DFT results

- NbS2 (niobium disulphide), sheet, 180°-twisted bilayer with S in the hollow position: PBE+D3(BJ) D(E) averaged from about 0.2 eV below to about 0.2 eV above EF 0.830 states/eV per atom, adhesion energy between the two layers 0.567 J m-2
- ordered Zr0.5Ti0.5Br, sheet: LDA (VWN) D(E) averaged from about 0.2 eV below to about 0.2 eV above EF 0.604 states/eV per atom
- SeSnTe, sheet, bilayer, 0° twist, Te atop Te: DFT (LDA) D(E) averaged from about 0.2 eV below to about 0.2 eV above EF 0.352 states/eV per atom
- CoI2 (cobalt diiodide), sheet, bilayer, parallel stacking, I above subsurface I: DFT (LDA) D(E) averaged from about 0.2 eV below to about 0.2 eV above EF 0.914 states/eV per atom, spin polarization near the Fermi level 90.50 %, highest spin magnetic moment among all atomic sites 0.844 μB
- HfTe2 (hafnium(IV) telluride), sheet, bilayer, 0° twist, Te atop Te: DFT (LDA) D(E) averaged from about 0.2 eV below to about 0.2 eV above EF 0.274 states/eV per atom
- B2S2Te, sheet, two layers, parallel, S over a deeper S: revPBE+D3(BJ) D(E) averaged from about 0.2 eV below to about 0.2 eV above EF 0.289 states/eV per atom
- TaSe2 (tantalum(IV) selenide), sheet, 180°-twisted bilayer, Se-on-Se stacking: DFT (LDA) D(E) averaged from about 0.2 eV below to about 0.2 eV above EF 0.817 states/eV per atom
- NbSeTe, sheet, bilayer, 0° twist, Se at the hollow site: SCAN D(E) averaged from about 0.2 eV below to about 0.2 eV above EF 0.910 states/eV per atom